Calculated properties

compound & case & functional & remark & result \\
\hline
SiGe (F-43m) with Ga on 0.926% of the Ge sites (2.2×10²⁰ cm⁻³) & ordered alloy, periodic array of neutral dopants, at the undoped r2SCAN lattice, no spin-orbit coupling & TASK on r²SCAN geometries & not checked against measurements & distance of the Fermi level below the top of the valence band when as many holes are added to the undoped host's rigid bands 0.153 eV; Fermi-level DOS of the undoped crystal in the rigid-band approximation (RBA) at the same hole density p 2.2e+21 per eV per cm³ \\
2H-WS2 (P63/mmc) with V on 12.5% of the W sites (2.3×10²¹ cm⁻³) & bulk layered crystal, periodic array of neutral dopants, at the undoped r2SCAN+rVV10 lattice, no spin-orbit coupling & HSE06 on r²SCAN+rVV10 geometries & not checked against measurements & distance of the Fermi level below the top of the valence band when as many holes are added to the undoped host's rigid bands 0.745 eV; Fermi-level DOS of the undoped crystal in the rigid-band approximation (RBA) at the same hole density p 9.6e+21 per eV per cm³ \\
SiGe (space group F-43m) doped with 3.7×10²⁰ cm⁻³ Ga occupying 1.56% of the Si sublattice & ordered alloy, periodic dopants in charge state q = 0, undoped lattice parameters from r2SCAN, w/o SOC & LAK on r²SCAN geometries & not checked against measurements & distance of the Fermi level below the top of the valence band when as many holes are added to the undoped host's rigid bands 0.187 eV; Fermi-level DOS of the undoped crystal in the rigid-band approximation (RBA) at the same hole density p 3.1e+21 per eV per cm³ \\
2H-MoSe2 (P63/mmc) with Nb on 4.17% of the Mo sites (6.7×10²⁰ cm⁻³) & bulk layered crystal, periodic array of neutral dopants, at the undoped r2SCAN+rVV10 lattice, no spin-orbit coupling & r²SCAN on r²SCAN+rVV10 geometries & not checked against measurements; the sampled k-points may miss some valleys & VBM position above E$_F$ in the charged, jellium-compensated undoped cell with the same hole count 0.285 eV \\
F-43m phase of SiGe with B-for-Ge substitution at 6.25% of the Ge positions (doping level 1.5×10²¹ cm⁻³) & ordered alloy, periodic dopants in charge state q = 0, undoped lattice parameters from r2SCAN, w/o SOC & TASK on r²SCAN geometries & not checked against measurements & VBM position above E$_F$ in the charged, jellium-compensated undoped cell with the same hole count 0.499 eV \\
heavily aluminum-doped Si$_3$Ge (P-4m2) with 4.17% silicon-site substitution (1.5×10²¹ cm⁻³) & ordered alloy, periodic array of neutral dopants, site beside 2 Si and 2 Ge, at the undoped r2SCAN lattice, site symmetry mm2, no spin-orbit coupling & TASK on r²SCAN geometries & not checked against measurements; another form is close in energy, and other methods may prefer it & VBM position above E$_F$ 0.434 eV; height of the conduction-band minimum (CBM) above the Fermi energy 1.098 eV \\
SiGe (space group F-43m) doped with 8.7×10²⁰ cm⁻³ Ga occupying 3.7% of the Ge sublattice & ordered alloy, periodic dopants in charge state q = 0, undoped lattice parameters from r2SCAN, w/o SOC & HSE06 on r²SCAN geometries & not checked against measurements & distance of the Fermi level below the top of the valence band when as many holes are added to the undoped host's rigid bands 0.323 eV; Fermi-level DOS of the undoped crystal in the rigid-band approximation (RBA) at the same hole density p 4.3e+21 per eV per cm³ \\
Ge:Ga (Fd-3m, [Ga] = 8.1×10²⁰ cm⁻³, 1.85% of Ge sites) & neutral dopants arranged periodically, fixed undoped r2SCAN cell, without spin-orbit interaction, E$_c$ evaluated at L & HSE06 on r²SCAN geometries & not checked against measurements & VBM position above E$_F$ 0.365 eV; height of the conduction-band minimum (CBM) above the Fermi energy 1.048 eV \\
Ge:Al (Fd-3m, [Al] = 3.4×10²⁰ cm⁻³, 0.781% of Ge sites) & neutral dopants arranged periodically, fixed undoped r2SCAN cell, without spin-orbit interaction, E$_c$ evaluated at L & r2SCAN & not checked against measurements & distance of the Fermi level below the top of the valence band when as many holes are added to the undoped host's rigid bands 0.214 eV; Fermi-level DOS of the undoped crystal in the rigid-band approximation (RBA) at the same hole density p 2.6e+21 per eV per cm³ \\
2H-WSe$_2$ (space group P63/mmc) with As replacing 2.08% of the Se atoms (6.7×10²⁰ cm⁻³) & bulk layered structure, periodically repeated neutral impurities, r2SCAN+rVV10 lattice of the pure host, spin-orbit coupling not included & LAK on r²SCAN+rVV10 geometries & not checked against measurements & distance of the Fermi level below the top of the valence band when as many holes are added to the undoped host's rigid bands 0.300 eV; Fermi-level DOS of the undoped crystal in the rigid-band approximation (RBA) at the same hole density p 5.2e+21 per eV per cm³ \\
2H-MoSe2 (P63/mmc) with Nb on 3.12% of the Mo sites (5.0×10²⁰ cm⁻³) & bulk layered crystal, periodic array of neutral dopants, at the undoped r2SCAN+rVV10 lattice, no spin-orbit coupling & LAK on r²SCAN+rVV10 geometries & not checked against measurements; the sampled k-points may miss some valleys & VBM position above E$_F$ in the charged, jellium-compensated undoped cell with the same hole count 0.243 eV \\
Ge:Al (Fd-3m, [Al] = 6.8×10²⁰ cm⁻³, 1.56% of Ge sites) & neutral dopants arranged periodically, fixed undoped r2SCAN cell, without spin-orbit interaction, E$_c$ evaluated at L & LAK on r²SCAN geometries & not checked against measurements & VBM position above E$_F$ in the charged, jellium-compensated undoped cell with the same hole count 0.321 eV \\
2H-phase MoTe$_2$ (P63/mmc) with 12.5% substitution of Ta for Mo (dopant density 1.6×10²¹ cm⁻³) & bulk layered structure, periodically repeated neutral impurities, r2SCAN+rVV10 lattice of the pure host, spin-orbit coupling not included & r²SCAN on r²SCAN+rVV10 geometries & not checked against measurements & distance of the Fermi level below the top of the valence band when as many holes are added to the undoped host's rigid bands 0.226 eV; Fermi-level DOS of the undoped crystal in the rigid-band approximation (RBA) at the same hole density p 2.1e+22 per eV per cm³ \\
Ge:B (Fd-3m, [B] = 3.4×10²⁰ cm⁻³, 0.781% of Ge sites) & neutral dopants arranged periodically, fixed undoped r2SCAN cell, without spin-orbit interaction, E$_c$ evaluated at L & TASK on r²SCAN geometries & not checked against measurements & VBM position above E$_F$ 0.233 eV; height of the conduction-band minimum (CBM) above the Fermi energy 0.997 eV \\
GaAs (space group F-43m) doped with 8.1×10²⁰ cm⁻³ Be occupying 3.7% of the Ga sublattice & periodic dopants in charge state q = 0, undoped lattice parameters from r2SCAN, w/o SOC & HSE06 on r²SCAN geometries & not checked against measurements & VBM position above E$_F$ in the charged, jellium-compensated undoped cell with the same hole count 0.264 eV \\
GaAs (F-43m) with Be on 1.56% of the Ga sites (3.4×10²⁰ cm⁻³) & periodic array of neutral dopants, at the undoped r2SCAN lattice, no spin-orbit coupling & LAK on r²SCAN geometries & not checked against measurements & distance of the Fermi level below the top of the valence band when as many holes are added to the undoped host's rigid bands 0.141 eV; Fermi-level DOS of the undoped crystal in the rigid-band approximation (RBA) at the same hole density p 3.7e+21 per eV per cm³ \\
Si:Al (Fd-3m, [Al] = 7.7×10²⁰ cm⁻³, 1.56% of Si sites) & periodic dopants in charge state q = 0, undoped lattice parameters from r2SCAN, w/o SOC & r2SCAN & not checked against measurements & distance of the Fermi level below the top of the valence band when as many holes are added to the undoped host's rigid bands 0.257 eV; Fermi-level DOS of the undoped crystal in the rigid-band approximation (RBA) at the same hole density p 4.7e+21 per eV per cm³ \\
SiGe (space group F-43m) doped with 7.3×10²⁰ cm⁻³ Al occupying 3.12% of the Si sublattice & ordered alloy, periodic dopants in charge state q = 0, undoped lattice parameters from r2SCAN, w/o SOC & LAK on r²SCAN geometries & not checked against measurements & VBM position above E$_F$ 0.274 eV; height of the conduction-band minimum (CBM) above the Fermi energy 1.331 eV \\
2H-MoSe2 (P63/mmc) with As on 2.08% of the Se sites (6.7×10²⁰ cm⁻³) & bulk layered crystal, periodic array of neutral dopants, at the undoped r2SCAN+rVV10 lattice, no spin-orbit coupling & TASK on r²SCAN+rVV10 geometries & not checked against measurements; the sampled k-points may miss some valleys & VBM position above E$_F$ 0.277 eV; height of the conduction-band minimum (CBM) above the Fermi energy 1.435 eV \\
2H-WS$_2$ (space group P63/mmc) with Ta replacing 3.12% of the W atoms (5.7×10²⁰ cm⁻³) & bulk layered structure, periodically repeated neutral impurities, r2SCAN+rVV10 lattice of the pure host, spin-orbit coupling not included & r²SCAN on r²SCAN+rVV10 geometries & not checked against measurements & VBM position above E$_F$ in the charged, jellium-compensated undoped cell with the same hole count 0.356 eV \\
Ge (Fd-3m) with Ga on 1.56% of the Ge sites (6.8×10²⁰ cm⁻³) & periodic array of neutral dopants, at the undoped r2SCAN lattice, no spin-orbit coupling, conduction band edge taken at L & HSE06 on r²SCAN geometries & not checked against measurements & distance of the Fermi level below the top of the valence band when as many holes are added to the undoped host's rigid bands 0.322 eV; Fermi-level DOS of the undoped crystal in the rigid-band approximation (RBA) at the same hole density p 3.4e+21 per eV per cm³ \\
F-43m phase of GaAs with Ge-for-As substitution at 6.25% of the As positions (doping level 1.4×10²¹ cm⁻³) & periodic dopants in charge state q = 0, undoped lattice parameters from r2SCAN, w/o SOC & LAK on r²SCAN geometries & not checked against measurements & VBM position above E$_F$ in the charged, jellium-compensated undoped cell with the same hole count 0.340 eV \\
Si3Ge (P-4m2) with Ga on 6.25% of the Ge sites (7.5×10²⁰ cm⁻³) & ordered alloy, periodic array of neutral dopants, at the undoped r2SCAN lattice, no spin-orbit coupling & HSE06 on r²SCAN geometries & not checked against measurements & distance of the Fermi level below the top of the valence band when as many holes are added to the undoped host's rigid bands 0.277 eV; Fermi-level DOS of the undoped crystal in the rigid-band approximation (RBA) at the same hole density p 4.4e+21 per eV per cm³ \\
2H-phase WSe$_2$ (P63/mmc) with 6.25% substitution of As for Se (dopant density 2.0×10²¹ cm⁻³) & bulk layered structure, periodically repeated neutral impurities, r2SCAN+rVV10 lattice of the pure host, spin-orbit coupling not included & TASK on r²SCAN+rVV10 geometries & not checked against measurements & distance of the Fermi level below the top of the valence band when as many holes are added to the undoped host's rigid bands 0.460 eV; Fermi-level DOS of the undoped crystal in the rigid-band approximation (RBA) at the same hole density p 1.1e+22 per eV per cm³ \\
InAs (space group F-43m) doped with 5.6×10²⁰ cm⁻³ Zn occupying 3.12% of the In sublattice & neutral dopants in a periodic supercell, lattice constants fixed at the undoped r2SCAN+rVV10 values, without SOC & HSE06 on r²SCAN geometries & not checked against measurements & VBM position above E$_F$ in the charged, jellium-compensated undoped cell with the same hole count 0.193 eV \\
heavily Ga-doped Si$_3$Ge (P-4m2) with 2.08% substitution on the Si sublattice (7.5×10²⁰ cm⁻³) & ordered alloy, periodic array of neutral dopants, site beside 2 Si and 2 Ge, at the undoped r2SCAN lattice, site symmetry mm2, no spin-orbit coupling & TASK on r²SCAN geometries & not checked against measurements; another form is close in energy, and other methods may prefer it & distance of the Fermi level below the top of the valence band when as many holes are added to the undoped host's rigid bands 0.318 eV; Fermi-level DOS of the undoped crystal in the rigid-band approximation (RBA) at the same hole density p 4e+21 per eV per cm³ \\
heavily B-doped Si$_3$Ge (P-4m2) with 2.08% substitution on the Ge sublattice (2.5×10²⁰ cm⁻³) & ordered alloy, periodic dopants in charge state q = 0, undoped lattice parameters from r2SCAN, w/o SOC & LAK on r²SCAN geometries & not checked against measurements & VBM position above E$_F$ in the charged, jellium-compensated undoped cell with the same hole count 0.143 eV \\
F-43m phase of GaAs with Zn-for-Ga substitution at 6.25% of the Ga positions (doping level 1.4×10²¹ cm⁻³) & periodic dopants in charge state q = 0, undoped lattice parameters from r2SCAN, w/o SOC & r2SCAN & not checked against measurements & VBM position above E$_F$ in the charged, jellium-compensated undoped cell with the same hole count 0.346 eV \\
Ge (Fd-3m) with Tl on 1.56% of the Ge sites (6.8×10²⁰ cm⁻³) & periodic array of neutral dopants, at the undoped r2SCAN lattice, no spin-orbit coupling, conduction band edge taken at L & r2SCAN & not checked against measurements & distance of the Fermi level below the top of the valence band when as many holes are added to the undoped host's rigid bands 0.328 eV; Fermi-level DOS of the undoped crystal in the rigid-band approximation (RBA) at the same hole density p 3.4e+21 per eV per cm³ \\
SiGe (space group F-43m) doped with 8.7×10²⁰ cm⁻³ B occupying 3.7% of the Ge sublattice & ordered alloy, periodic dopants in charge state q = 0, undoped lattice parameters from r2SCAN, w/o SOC & TASK on r²SCAN geometries & not checked against measurements & VBM position above E$_F$ 0.358 eV; height of the conduction-band minimum (CBM) above the Fermi energy 1.426 eV \\
GaAs (space group F-43m) doped with 3.4×10²⁰ cm⁻³ Ge occupying 1.56% of the As sublattice & periodic dopants in charge state q = 0, undoped lattice parameters from r2SCAN, w/o SOC & r2SCAN & not checked against measurements & distance of the Fermi level below the top of the valence band when as many holes are added to the undoped host's rigid bands 0.143 eV; Fermi-level DOS of the undoped crystal in the rigid-band approximation (RBA) at the same hole density p 3.7e+21 per eV per cm³ \\
P6_3mc GaN with a substitutional Mg_Ga concentration of 9.2×10²⁰ cm⁻³ (2.08% of Ga sites) & periodic dopants in charge state q = 0, undoped lattice parameters from r2SCAN, w/o SOC & HSE06 on r²SCAN geometries & not checked against measurements & VBM position above E$_F$ in the charged, jellium-compensated undoped cell with the same hole count 0.148 eV \\